{"formula": "Ti4SnC2", "sg": "R-3m", "xc": "DFT-r2SCAN", "nearest neighbours (Ti–C) [Å]": 2.11, "nearest neighbours (Ti–Sn) [Å]": 2.98}
{"formula": "Li2PoO3", "sg": "Cmme", "xc": "r2SCAN+rVV10", "nearest neighbours (Li–O) [Å]": 1.95, "nearest neighbours (Po–O) [Å]": 1.97}
{"formula": "AgCuRhO4", "sg": "Imma", "xc": "DFT-r2SCAN", "nearest neighbours (Cu–O) [Å]": 1.91, "nearest neighbours (Rh–O) [Å]": 1.98, "nearest neighbours (Ag–O) [Å]": 2.18}
{"formula": "Ti3Co5", "sg": "Cmmm", "xc": "DFT-r2SCAN", "nearest neighbours (Ti–Co) [Å]": 2.47, "nearest neighbours (Co–Co) [Å]": 2.53}
{"formula": "Co7NiP4", "sg": "Pm", "xc": "DFT-r2SCAN", "nearest neighbours (Co–P) [Å]": 2.10, "nearest neighbours (Ni–P) [Å]": 2.24}
{"formula": "NaTiVTe4", "sg": "P1", "xc": "r2SCAN+rVV10", "nearest neighbours (Ti–Te) [Å]": 2.67, "nearest neighbours (V–Te) [Å]": 2.71, "nearest neighbours (Na–Te) [Å]": 3.11}
{"formula": "BaMoF5", "sg": "P212121", "xc": "r2SCAN+U", "nearest neighbours (Mo–F) [Å]": 2.03, "nearest neighbours (Ba–F) [Å]": 2.68}
{"formula": "Mg3AgAu2", "sg": "P-3m1", "xc": "DFT-r2SCAN", "nearest neighbours (Mg–Au) [Å]": 2.78, "nearest neighbours (Mg–Ag) [Å]": 2.84}
{"formula": "MnGa", "sg": "C2/m", "xc": "DFT-r2SCAN", "nearest neighbours (Mn–Ga) [Å]": 2.62}
{"formula": "La8NiAu2", "sg": "C2/m", "xc": "DFT-r2SCAN", "nearest neighbours (La–Au) [Å]": 3.03, "nearest neighbours (La–Ni) [Å]": 3.03}
{"formula": "ZrZn16", "sg": "Cmcm", "xc": "DFT-r2SCAN", "nearest neighbours (Zn–Zn) [Å]": 2.48, "nearest neighbours (Zr–Zn) [Å]": 2.80}
{"formula": "La2Ir3PdGa4", "sg": "P-4m2", "xc": "DFT-r2SCAN", "nearest neighbours (Ir–Ga) [Å]": 2.51, "nearest neighbours (Pd–Ga) [Å]": 2.51, "nearest neighbours (La–Ir) [Å]": 3.27}
{"formula": "CaNpS3", "sg": "Pnma", "xc": "DFT-r2SCAN", "nearest neighbours (Np–S) [Å]": 2.71, "nearest neighbours (Ca–S) [Å]": 2.82}
{"formula": "SrZn2Sn2", "sg": "P4/nmm", "xc": "DFT-r2SCAN", "nearest neighbours (Zn–Sn) [Å]": 2.62, "nearest neighbours (Sr–Sn) [Å]": 3.52}
{"formula": "CsCmO3", "sg": "Pm-3m", "xc": "DFT-r2SCAN", "nearest neighbours (Cm–O) [Å]": 2.19, "nearest neighbours (Cs–O) [Å]": 3.10}
{"formula": "MnGaSe3", "sg": "Cmc21", "xc": "r2SCAN+rVV10", "nearest neighbours (Ga–Se) [Å]": 2.36, "nearest neighbours (Mn–Se) [Å]": 2.54}
{"formula": "EuZnCl4", "sg": "I41/a", "xc": "r2SCAN+rVV10", "nearest neighbours (Zn–Cl) [Å]": 2.28, "nearest neighbours (Eu–Cl) [Å]": 2.93}
{"formula": "AgCrO4", "sg": "P21/c", "xc": "DFT-r2SCAN", "nearest neighbours (Cr–O) [Å]": 1.60, "nearest neighbours (Ag–O) [Å]": 2.10}
{"formula": "C7H13Cl2N3OPt", "sg": "P-1", "xc": "r2SCAN+rVV10", "nearest neighbours (H–O) [Å]": 0.97, "nearest neighbours (N–H) [Å]": 1.02, "nearest neighbours (H–C) [Å]": 1.08, "nearest neighbours (N–C) [Å]": 1.35, "nearest neighbours (N–Pt) [Å]": 1.93, "nearest neighbours (H–Cl) [Å]": 2.09}
{"formula": "Sr2CdUS5", "sg": "Cmc21", "xc": "r2SCAN+rVV10", "nearest neighbours (Cd–S) [Å]": 2.43, "nearest neighbours (U–S) [Å]": 2.65, "nearest neighbours (Sr–S) [Å]": 2.98}
{"formula": "Li2SrCeF8", "sg": "I-4", "xc": "DFT-r2SCAN", "nearest neighbours (Li–F) [Å]": 1.89, "nearest neighbours (Ce–F) [Å]": 2.25, "nearest neighbours (Sr–F) [Å]": 2.45}
{"formula": "Cs2HgSnI4", "sg": "C2/m", "xc": "r2SCAN+rVV10", "nearest neighbours (Sn–I) [Å]": 3.16, "nearest neighbours (Cs–Hg) [Å]": 3.79}
{"formula": "Li3Zn(CO3)(PO4)", "sg": "P21", "xc": "DFT-r2SCAN", "nearest neighbours (C–O) [Å]": 1.28, "nearest neighbours (P–O) [Å]": 1.53, "nearest neighbours (Li–O) [Å]": 1.93, "nearest neighbours (Zn–O) [Å]": 1.95}
{"formula": "PdTe", "sg": "Fm-3m", "xc": "DFT-r2SCAN", "nearest neighbours (Pd–Te) [Å]": 2.78}